Calculated properties

When ScZrN₂ in P4/mmm is calculated with TM, the density of states within about 0.2 eV of the Fermi level is 0.222 states/eV per atom and the mean Fermi velocity is 8.720 10⁵ m/s.
When Tl3AsO4 in P-43n is calculated with SevenNet-0 (machine-learned potential), the lowest optical phonon at the zone centre (negative if imaginary) is -48.75 cm⁻¹.
We ran hybrid DFT (HSE06) on Ta₂O₅ in C2/m (shear strain of +3% between the [001] and [010] directions) and found that its calculated band gap is 4.72 eV. Measurements on unstrained Ta2O5 (phase not stated) find a band gap of 3.9 eV.
We ran r2SCAN+rVV10 on Sn₃Bi₆Te₁₁Se in Cm and found that its formation energy is -0.28 eV per atom.